Computed values

Compound	Symmetry	System	Theory	Remark	Result
single-layer hafnium diselenide on a magnesium (10-10) electrode	-	-	r2SCAN+rVV10 with HSE06 band edges	this method failed a lab check: a barrier's change between two contacts, against spectra	Schottky barrier to the conduction band 0.161 eV; Schottky barrier to the valence band 0.975 eV
calcium fluoride (111) on top of zinc oxide (0001)A	-	-	r2SCAN+rVV10	-	work of separation W_sep 0.864 J/m²; shortest nearest-neighbor distance across the interface 2.03 Å; interface dipole 2.14 eV
magnesium fluoride (100)/beryllium oxide (11-20) heterointerface	-	-	r2SCAN+rVV10 with HSE06 band edges	-	VBO (MgF2 relative to BeO) -2.56 eV; CBO (MgF2 relative to BeO) -2.53 eV
SbW gate electrode on amorphous hafnium oxide	-	-	r2SCAN with HSE06 band edges	a learned potential made the glass; doubtful	Schottky barrier to the valence band 3.40 eV
tetragonal Ga2In4BeF8	No. 119	-	an estimate of the branch point (r2SCAN+rVV10)	-	E_CNL − EV -0.33 eV
copper germanide (100) on top of magnesium antimonate (101)	-	-	r2SCAN+rVV10	this method failed a lab check: work of separation	work of separation W_sep 1.05 J/m²
orthorhombic Ni2Re7Ti9	No. 65	partner: Cu(111)	r2SCAN	-	work of adhesion at the interface with Cu(111) calculated with the r2SCAN functional 3.63 J/m²; Wad/W_coh with Cu(111) (r2SCAN) 1.16
junction between indium arsenide and In0.25Al0.75As0.1875Sb0.8125, pseudomorphic on InAs(001)	-	-	HSE06 with spin–orbit coupling	-	CBO (In0.25Al0.75As0.1875Sb0.8125 relative to InAs) 1.36 eV; VBO (InAs relative to In0.25Al0.75As0.1875Sb0.8125) -0.284 eV; computed band gap of InAs 0.300 eV; computed band gap of In0.25Al0.75As0.1875Sb0.8125 1.38 eV